cubic ZnS (zinc sulfide) (F4̄3m, #216) (tensile axis ∥ [100], all other σij = 0) was studied in r²SCAN, where its lateral strain in the [010] direction at 15% elongation equals -4.7 %, its lateral strain in the [010] direction at 17.5% elongation equals -5.2 %, its lateral strain in the [010] direction at 20% elongation equals -5.7 %, its lateral strain in the [010] direction at 22.5% elongation equals -6.2 %, its lateral strain in the [010] direction at 25% elongation equals -6.6 % and its lateral strain in the [010] direction at 27.5% elongation equals -6.9 %.
Zr_Al-Hᵢ in wurtzite aluminum nitride (charge +1, spin 1/2, about Cs symmetry, nucleus: Al with 4 N at 1.88 to 1.90 Å, 3.92 Å from the atom with the most spin, mean of 2 alike) was studied in DD-PBE0 on HSE06 geometries (remark: this charge is never the stable one), where its Voronoi atomic spin population ρ equals 0.013 electrons.
Within r2SCAN with HSE06 band edges + a polaron self-interaction correction, a Sc_Y center in YAG garnet is found to have a zero-phonon transition energy for electron capture by the q = +1 defect of 5.33 eV, a relaxation energy for electron capture in charge state +1 of 1.51 eV, an average phonon energy for electron capture in charge state +1 of 63 meV, a Huang–Rhys factor (lower bound) for electron capture in the +1 charge state of 24.0, a classical NMP barrier (e⁻ capture, initial charge state +1) of 2.42 eV and a free-to-bound emission linewidth at room temperature (electron capture in charge state +1) of 0.79 eV.
Within LAK on r2SCAN geometries, an In atom (bonded to 5 O; 3.90 Å from the defect) at an O vacancy holding one H (charge +1; as H on metal; the missing O was bonded to 1 In and 3 Zn; nearest metals In at 1.8 Å, Zn at 2.1 Å, Zn at 2.3 Å, Zn at 3.1 Å and Zn at 3.3 Å) in amorphous In-Zn oxide (In:Zn = 1:1) (remark: such values missed their lab check, which had only other elements; a learned potential made the glass; includes a lasting rearrangement of the glass; the sign means little, as η is near 1) is found to have a QCC C_Q for In-115 of -288 MHz.
Pd at the Cu(111)/Ti(0001) coincidence interface (solute coverage 1 atom per 0.66 nm², 4:3 coincidence cell, 30° rotation, Ti strained -0.6% and -0.6%) was studied in PBEsol (remark: not checked against measurements; an idealized interface, with no sites tried inside the Ti), where its solute segregation energy to the lowest-energy site from a substitutional site in bulk Cu (negative if bound) equals -0.39 eV.
Within LAK on r2SCAN geometries, an O atom (bonded to 2 In and 2 Ga; 3.38 Å from the defect) at an O vacancy holding one H (charge -1; as H on metal; the missing O was bonded to 1 In, 1 Ga and 2 Zn; nearest metals Zn at 1.8 Å, Zn at 1.9 Å, Ga at 2.1 Å, In at 2.4 Å and In at 3.4 Å) in amorphous indium gallium zinc oxide with an atomic ratio of In:Ga:Zn = 2:3:1 (remark: such values missed their lab check; a learned potential made the glass; metals trap two of the electrons, and in HSE06 such forms are almost never as stable as charge +1; the sign means little, as η is near 1) is found to have a ¹⁷O quadrupolar coupling constant C_Q of 2.12 MHz.
The band of the P-Si stretch of Si bonded to three C and P (one mode per cell) at the reacting site after the step SiMe3(NMe2) → SiMe3* + NMe2* on uncovered InP(110) (1.5 nm² surface cell) was studied in rev-vdW-DF2 (remark: not checked against measurements; the product may have lower forms), where its IR intensity per cell from the dynamic dipole normal to the surface equals 7.4 km/mol.
Within PBEsol ΔSCF on HSE06 geometries, an O atom (bonded to 2 Si at 1.63 Å with an angle of 131°; 4.9 Å from the defect's centre; 5.5 Å into the amorphous SiO2 from the other interface) at an O vacancy (charge 0; 3.0 Å into the amorphous SiO2 from the interface) in a stack of amorphous InGaZnO₄ with an amorphous SiO₂ overlayer (remark: atoms' shifts narrowly missed their lab check; one small model of the interface; includes this model's interface dipole) is found to have an oxygen 1s binding energy minus its average over the interior of the amorphous InGaZnO₄ lacking the defect of 1.43 eV, an initial-state contribution to the O 1s core-level shift relative to the mean line position inside defect-free amorphous InGaZnO₄ of -0.35 eV and a final-state relaxation component of the oxygen 1s photoemission shift from the average line inside the amorphous InGaZnO₄ before the defect is introduced of 1.78 eV.
A Fe_Co center in cubic CoSi₂ (cobalt disilicide) (Fm3̄m, #225) (element-rich limits at μi = μi(pure element) or where a vacancy formation energy reaches zero, other compounds neglected) was studied in RPBE on r2SCAN geometries (remark: not checked against measurements), where its defect formation energy of dissolved Fe, Co-rich chemical potentials, bulk Fe reference equals 0.66 eV and its defect formation energy of dissolved Fe, Si-rich chemical potentials, bulk Fe reference equals -0.58 eV.
Within r2SCAN+rVV10, a surface Mo atom (bonded to 10 Mo, and to W of the adsorbate; level with the adsorbate-free surface's top heavy atom) beside intact adsorbed W(NtBu)2(NMe2)2 on bare Mo(110) (coverage 0.65 per nm²) (remark: partly dissociated, with a bond stretched by over 18%; at best metastable, as a reacted form is lower) is found to have a length of the shortest molybdenum–molybdenum bond of 2.63 Å, a longest Mo–Mo bond length of 3.24 Å and a Mo(surface)-W(adsorbate) bond distance of 2.67 Å.
A Cᵢ center in diamond-cubic germanium (Fd3̄m, #227) (at the measured lattice, charge +1, spin 1/2, about C2v symmetry, nucleus: Ge with 4 Ge at 2.39 to 2.45 Å, 3.53 Å from the atom with the most spin, mean of 2 alike) was studied in PBEsol on HSE06 geometries, where its Voronoi atomic spin population ρ equals 0.037 electrons.
Within G0W0@ωB97X-D3(BJ)//ωB97X-D3(BJ), gaseous SiCl3(hmds) (name: (bis(trimethylsilyl)amino)trichlorosilane) is found to have a binding energy of the occupied level numbered 1 from the HOMO, degenerate sets counted once of 9.7 eV, a binding energy of the occupied level numbered 2 from the HOMO, degenerate sets counted once of 10.9 eV, a binding energy of the occupied level numbered 3 from the HOMO, degenerate sets counted once of 11.1 eV, a binding energy of the occupied level numbered 4 from the HOMO, degenerate sets counted once of 11.5 eV, a binding energy of the occupied level numbered 5 from the HOMO, degenerate sets counted once of 11.7 eV and a binding energy of the occupied level numbered 6 from the HOMO, degenerate sets counted once of 12.2 eV.